Computed values

Crystal, System, Theory, Remark, C_Q(¹⁷O) [MHz], EFG asymmetry parameter η
InGaZnO4 with an amorphous structure, "O atom (bonded to 3 In and 1 Ga; 3.47 Å from the defect) at an O vacancy holding two H (charge +2; as one H on metal and a hydroxyl; the missing O was bonded to 2 In, 1 Ga and 1 Zn; nearest metals In at 2.0 Å, Zn at 2.1 Å, Ga at 2.3 Å, In at 2.8 Å and Zn at 3.2 Å)", DFT (r2SCAN), "such values missed their lab check; a learned potential made the glass; the sign means little, as η is near 1", -1.52, 0.93